Simulation summary

We ran rev-vdW-DF2 on the band of the scissor of NH2 bonded to Si (6 modes per cell) at the reacting site before the step N-MoF5* + N2H4 → N-MoF4(NHNH2)* + HF (earlier: MoF6 binds at N-H and loses F as HF; one surface proton had also moved) on β-Si3N4(0001) (NH2: 6.0 nm⁻², NH: 6.0 nm⁻²) (simulation cell of 1.5 nm²) (remark: such values missed their lab check in r2SCAN+rVV10) and found that its harmonic wavenumber (intensity-weighted mean) is 1501 cm-1. When a Si dangling bond (backed by three Si, a model of the Pb1 centre) near the interface of SiO2 layer on Si(001) (model no. 2) (1.1 Å from interface 2 on the Si side) is calculated with HSE06 (remark: one site in one model), the net spin moment (charge state -1) is 0.00 μB, the length of the Si atom's shortest bond, to Si (charge state -1) is 2.348 Å and the intrinsic atomic orbital (IAO) charge of the Si atom (charge state -1) is -0.38 e. When an O atom (bonded to 2 In and 1 Zn; 3.14 Å from the defect) at an O vacancy (charge 0; the missing O was bonded to 2 In and 1 Zn; nearest metals Zn at 1.7 Å, In at 1.9 Å, In at 2.1 Å, In at 3.3 Å and Zn at 3.5 Å) in amorphous InGaZnO_x (In/Ga/Zn molar ratio 2/1/3) is calculated with r2SCAN (remark: such values missed their lab check; a learned potential made the glass; it may ionize in a larger cell), the quadrupole coupling C_Q of ¹⁷O is 4.32 MHz and the field-gradient asymmetry η is 0.54. We ran transition-state theory on r2SCAN+rVV10 on bis(ethylcyclopentadienyl)ruthenium adsorbed on a full inhibitor layer of dichlorodimethylsilane (bound by SiMe2Cl2 → SiC2H6Cl* + Cl*; 1.7 per nm²) on TiN(100) (clean surface) (1.78 nm² surface unit cell, gas-phase pressure of 10 Pa) (remark: not checked against measurements; with estimated vibrations) and found that its log10 of the equilibrium fractional coverage by the intact molecule, ignoring reactions (250 °C) is -5.4.